{"formula": "Ga2MnWO8", "sg": "Cmmm, no. 65", "xc": "PBEsol+U", "largest atomic spin magnetic moment [μB]": 2.904}